Computed values

According to r2SCAN, InAl$_4$P$_2$As$_3$ [No. 8] has a heat of formation of -0.61 eV atom⁻¹.